When interstitial ruthenium in yttrium aluminum nitride YAl3N4 (space group Cm) (chemically ordered alloy) is calculated with DFT (r2SCAN) (remark: the guest may have taken a host atom's site), the Bader charge of the Ru atom in charge state +4 is 1.15 e.

We ran DFT (r2SCAN) on Ru on B's site in zinc-blende BP (space group F-43m) and found that its Bader charge of the Ru atom in charge state +1 is -0.08 e, its Bader charge of the Ru atom in charge state 0 is -0.14 e and its Bader charge of the Ru atom in charge state -1 is -0.19 e.

When ruthenium replacing indium in indium aluminum nitride InAl7N8 (space group Cm) (chemically ordered alloy) is calculated with DFT (r2SCAN) (remark: this charge state isn't settled), the Bader charge of the Ru atom in charge state -1 is 0.76 e.

We ran r2SCAN+rVV10 on ruthenium replacing cadmium in wurtzite CdS (remark: this charge state isn't settled) and found that its Bader charge of the Ru atom in charge state 0 is 0.82 e.

We ran r2SCAN+rVV10 on interstitial ruthenium in zinc-blende ZnTe (remark: this charge state isn't settled) and found that its Bader charge of the Ru atom in charge state +1 is 0.06 e.

We ran DFT (r2SCAN) on ruthenium replacing beryllium in wurtzite BeO (space group P63mc) and found that its Bader charge of the Ru atom in charge state -3 is -0.81 e and its Bader charge of the Ru atom in charge state -4 is -1.57 e.

When interstitial ruthenium in InSb-I is calculated with r2SCAN+rVV10 (remark: the guest may have taken a host atom's site), the Bader charge of the Ru atom in charge state +1 is -0.33 e.

We ran DFT (r2SCAN) on ruthenium replacing gallium in zinc-blende GaAs (space group F-43m) (remark: this charge state isn't settled) and found that its Bader charge of the Ru atom in charge state -1 is 0.01 e.

We ran DFT (r2SCAN) on interstitial ruthenium in zirconium oxide ZrO2 (space group Pca21) (remark: this charge state isn't settled) and found that its Bader charge of the Ru atom in charge state +5 is 2.00 e, its Bader charge of the Ru atom in charge state +4 is 1.72 e, its Bader charge of the Ru atom in charge state +3 is 1.39 e, its Bader charge of the Ru atom in charge state +2 is 1.06 e, its Bader charge of the Ru atom in charge state 0 is 0.41 e and its Bader charge of the Ru atom in charge state -2 is -0.20 e.

We ran DFT (r2SCAN) on interstitial ruthenium in w-InN and found that its Bader charge of the Ru atom in charge state +4 is 0.92 e, its Bader charge of the Ru atom in charge state +3 is 0.69 e and its Bader charge of the Ru atom in charge state +2 is 0.62 e.

We ran DFT (r2SCAN) on ruthenium replacing tantalum in orthorhombic Ta3N5 (8f Wyckoff site, 6 N neighbours, mean distance 2.09 Å) (remark: this charge state isn't settled) and found that its Bader charge of the Ru atom in charge state +1 is 1.76 e.

We ran DFT (r2SCAN) on interstitial ruthenium in diamond (C) and found that its Bader charge of the Ru atom in charge state +2 is 0.83 e, its Bader charge of the Ru atom in charge state +1 is 0.82 e and its Bader charge of the Ru atom in charge state -1 is 0.71 e.